DFT results

K2Zn(CN)4 (space group Fd-3m) was studied in r2SCAN0, where its isotropic shear modulus equals 4.52 GPa, its E_iso equals 12.6 GPa, its polycrystalline Poisson's ratio ν equals 0.391, its elastic modulus C11 equals 27.4 GPa, its elastic modulus C12 equals 15.2 GPa and its elastic modulus C13 equals 15.2 GPa.